First-principles data

GGA-PBE predicts that Ca3TlF4 [P4/mmm, No. 123] has a magnetization M of 0.00 Bohr magnetons per atom.

HSE predicts that FeLi4As2 [Pma2, No. 28] has a magnetization M of 0.00 Bohr magnetons per atom.

r²SCAN gives Nb8Ca3Sr4O24 [Pm, No. 6] a magnetization M of 0.00 Bohr magnetons per atom.

r²SCAN gives Hg4LaCs [P6/mmm, No. 191] a D_calc of 8.90 g/cm^3, an energy above the lowest-energy combination of other phases of 8 meV atom⁻¹, a cohesion energy of 1.51 eV per atom and a density of states at the Fermi level of 0.63 per eV per atom.

HSE gives SiTe2 [I-42d] a calculated minimum direct band gap of 2.14 eV.

r²SCAN predicts that ZnSrO2 [Pnma, No. 62] has an electron density-of-states effective mass of 0.34 m₀, a minimum directional electron effective mass of 0.31 m₀, a largest principal value of the conduction-band effective mass tensor of 0.39 m₀, a CB to CB+1 separation ΔE at the CBM k-point of 1.68 eV, a density of states effective mass of holes mdh of 7.15 m₀ and a hole effective mass in the lightest direction of 0.83 m₀.

r²SCAN predicts that NaScS2O8 [C2/m, No. 12] has a D_calc of 2.75 g/cm^3, an energy above the lowest-energy combination of other phases of 1 meV atom⁻¹ and a cohesion energy of 4.98 eV per atom.

r2SCAN+rVV10 predicts that Ti2O3F2·4H2O [C2/m, No. 12] has a calculated minimum direct band gap of 3.69 eV.

r²SCAN predicts that NiSi2P3 [Imm2, No. 44] has a bulk resistivity at room temperature of 34.3 μΩ·cm.

r2SCAN, of the electrons alone, at long wavelengths predicts that wurtz-kesterite ZnCu2SiS4 has a birefringence magnitude of 0.054 and a refractive index (RI) of 2.602.

r2SCAN+rVV10 gives SnRbBr3 [R3c, No. 161] a highest hole effective mass in any crystal direction of 0.73 m₀, a splitting between the top two valence bands at the VBM of 1.40 eV, a minimum energy separation to the next conduction band for states near the CBM of 0.00 eV, a minimum splitting between the top two valence bands near the VBM of 1.23 eV and a larger of the average electron and hole effective masses of 0.89 m₀.

r²SCAN gives ScBa2AsO6 [Fm-3m, No. 225] an enthalpy of formation of -2.82 eV per atom.

r2SCAN+rVV10 predicts that RbAsSe2 [P-1, No. 2] has a pressure derivative of the average refractive index (dn/dP) of 109.07 10⁻³ per GPa, a stress-optical constant C_max of 181.83 per TPa, a maximum M2 (longitudinal acoustic mode) of 805.3 10⁻¹⁵ s³/kg and a maximum Brillouin figure of merit n⁷p²/(ρv) of 10063.5 10⁻⁹ m² s/kg.

r2SCAN+rVV10 predicts that RbCd2SbBr2 [P-4m2] has an enthalpy of formation of -0.87 eV per atom.

r²SCAN predicts that TiMoP4 [Cm] has a mean atomic volume of 15.0 Å3/atom.

r²SCAN predicts that AgCu4Lu [F-43m, No. 216] has a D_calc of 10.32 g/cm^3, an energy above the lowest-energy combination of other phases of -49 meV atom⁻¹, a cohesion energy of 4.03 eV per atom and a density of states at the Fermi level of 0.56 per eV per atom.